| crystal | symmetry | case | method | remark | result |
|---|---|---|---|---|---|
| Sr3MnN3 | P63/m | +1% biaxial strain in the (0001) plane, other dimensions held | HSE06 hybrid DFT | - | largest spin moment on one atom 1.846 μB |
| BaVAsO₆ | P3̄1m, no. 162 | - | GGA-PBEsol | - | formation energy -2.20 eV per atom |
| Zr-Ir-Co compound ZrIr₂Co | P4/mmm, no. 123 | - | PET-OMat-S (machine-learned potential) | - | lowest optical phonon at the zone centre (negative if imaginary) 128.0 cm⁻¹ |
| ScAuGa | Imm2 | - | GGA-PBEsol | - | volume 18.0 Å³ per atom |
| zirconium manganese oxide (ZrMnO₄) | P2₁/c, no. 14 | - | LAK | - | calculated smallest direct gap 1.334 eV |
| ordered AlP₀.₂₅As₀.₂₅Sb₀.₅ | I4̄2m, no. 121 | - | SCAN | doubtful: it includes the strain energy of another functional's geometry | formation energy -0.39 eV per atom |
| nickel silver oxide (NiAg₃O₆) | Cmmm, no. 65 | - | GGA-PBEsol | - | volume 12.2 Å³ per atom |
| lithium tantalum bismuth oxide (Li₆TaBiO₈) | Fmm2, no. 42 | -1% [010] uniaxial strain | GGA-PBEsol | doubtful | hole mass (harmonic mean over directions) 2.501 m_e |
| Sn₆S₂PoTe₃ | C2/m, no. 12 | +2.25% [010] uniaxial strain | r2SCAN meta-GGA | - | volume 30.7 Å³ per atom |
| Nb2WMoCo8 | P3m1 | - | BEEF-vdW | doubtful: a missing or small moment may come from starting with too little spin, or none | density of states within about 0.4 eV of the Fermi level 1.624 states/eV per atom |
| PbCuF4 | C2/m | - | r2SCAN meta-GGA | - | volume 15.2 Å³ per atom |
| CH₃SiNO | Pnma, no. 62 | at p = 6 GPa | r²SCAN+D4 | - | calculated band gap 5.67 eV |
| ordered Rb₀.₅Na₀.₅BiTi₂O₆ | Amm2, no. 38 | - | mBEEF | doubtful: it includes the strain energy of another functional's geometry | formation energy -2.64 eV per atom |
| γ-ZrH | P42/mmc | +1.6% biaxial strain in the (001) plane | DFT-LDA | - | density of states within about 0.2 eV of the Fermi level 0.546 states/eV per atom; energy relative to the unstrained cell 2.259 meV/atom; mean in-plane stress, positive in tension 2.084 GPa |
| strontium palladium hydride (SrPdH₆) | R3̄m, no. 166 | - | WC | - | electron effective mass 0.33 electron masses |
| NiGeO₃ | R32, no. 155 | - | DD-r²SCANH | - | magnetic moment 0.40 μB per atom |